Calculated properties

an O vacancy in amorphous InGaZnO4 (cooled at 270 K/ps), 168-atom sample no. 1 by HSE06 + transition-state theory with r2SCAN prefactors (remark: a learned potential made the glass; not checked against measurements; the highest saddle's energy is only estimated; corrected for the glass's own relaxation) => lg(D / cm² s⁻¹) at 100 °C, Fermi level at E_C, with trapping at charge 0 -22.2, lg(D / cm² s⁻¹) at 200 °C, Fermi level at E_C, with trapping at charge 0 -17.5, lg(D / cm² s⁻¹) at 300 °C, Fermi level at E_C, with trapping at charge 0 -14.5, lg(D / cm² s⁻¹) at 400 °C, Fermi level at E_C, with trapping at charge 0 -12.4